[HSE06 on r²SCAN geometries] InGaZnO4 (amorphous, quench rate = 3 K/ps), O atom (bonded to 2 In and 2 Zn; 3.32 Å from the defect) at an O vacancy (charge 0; the missing O was bonded to 2 In, 1 Ga and 1 Zn; nearest metals Zn at 1.5 Å, In at 1.9 Å, Ga at 2.1 Å, In at 3.0 Å and Ga at 3.6 Å) (remark: such values missed their lab check; a learned potential made the glass; includes a lasting rearrangement of the glass): NQCC C_Q for ¹⁷O = 3.03 MHz